1. p(2×2) asymmetric-dimer phase of clean Si₀.₅Ge₀.₅(100), surface Si atom (bonded to Si and 2 Ge, and to O of the adsorbate; 4.2 Å below the adsorbate-free surface's top heavy atom) beside reacted RuO4 (split into ORu (on Ge and Si), 2 × O (on Ge and Si) and O (on Si)), areal coverage of 0.82 per square nanometer: r²SCAN ΔSCF on r²SCAN+rVV10 geometries (remark: its lab check passed, but had no case like this; one random arrangement of the alloy; other products may be lower) EB(Si 2p3/2) (adsorbate-free surface E_vac = 0, calibrated to one experimental line) 105.04 eV, XPS chemical shift of Si 2p3/2 from the substrate component 0.83 eV, Si 2p3/2 BE shift from the substrate line (initial-state part only) 0.59 eV, screening component of the substrate-referenced silicon 2p3/2 binding-energy shift 0.24 eV
2. amorphous indium gallium zinc oxide with an atomic ratio of In:Ga:Zn = 5:1:3, O atom (bonded to 2 In and 2 Zn; 3.97 Å from the defect) at interstitial H (charge +1; as a hydroxyl; nearest metals Zn at 2.6 Å, In at 2.6 Å, In at 2.7 Å, In at 2.7 Å and In at 2.8 Å): LAK on r²SCAN geometries (remark: such values missed their lab check; a learned potential made the glass) ¹⁷O NMR quadrupolar coupling parameter C_Q 2.49 MHz